According to PBEsol on HSE06 geometries, a Si monovacancy (VSi) in zircon-type HfSiO4 (charge -2, spin 1, about C2 symmetry, nucleus: Hf with 8 O at 1.98 to 2.42 Å, 2.13 Å from the atom with the most spin, mean of 2 alike) (remark: this charge is never the stable one; the isotropic part lacks core polarization) has a ¹⁷⁷Hf isotropic hyperfine parameter a_iso of -0.33 MHz and a ¹⁷⁷Hf dipolar HFC A_dip (A∥ = A_iso + 2A_dip) of 0.74 MHz.

At the DD-PBE0 on HSE06 geometries level, P on O's site in monoclinic HfO2 (P21/c) (charge +2, spin 1/2, on the O site with 3 Hf at a mean 2.08 Å, about C1 symmetry, nucleus: Hf with 6 O at 2.03 to 2.27 Å and 1 P at 2.82 Å, 2.82 Å from the atom with the most spin) (remark: this charge is never the stable one; the isotropic part lacks core polarization) shows a ¹⁷⁷Hf isotropic hyperfine parameter a_iso of 52.9 MHz and a ¹⁷⁷Hf dipolar HFC A_dip (A∥ = A_iso + 2A_dip) of 8.50 MHz.

At the PBEsol on HSE06 geometries level, a vacancy of O in HfZrO4 (Pc) (polar orthorhombic phase, Hf and Zr in alternate (001) planes, charge +1, spin 1/2, on the O site with 1 Hf and 2 Zr at a mean 2.11 Å, about C1 symmetry, nucleus: Hf with 6 O at 2.03 to 2.18 Å, 3.92 Å from the atom with the most spin) (remark: the isotropic part lacks core polarization) shows a ¹⁷⁷Hf isotropic hyperfine parameter a_iso of 94.3 MHz and a ¹⁷⁷Hf dipolar HFC A_dip (A∥ = A_iso + 2A_dip) of 7.69 MHz.